Within LAK on r2SCAN geometries, an O atom (bonded to 2 In and 1 Ga; 2.93 Å from the defect) at an O vacancy holding one H (charge +1; as H on metal; the missing O was bonded to 2 In and 1 Ga; nearest metals Ga at 1.9 Å, In at 2.7 Å, Ga at 3.0 Å, Ga at 3.2 Å and In at 3.2 Å) in a-InGaO (In:Ga = 1:2) (remark: such values missed their lab check; a learned potential made the glass) is found to have a quadrupole coupling C_Q of ¹⁷O of 5.50 MHz.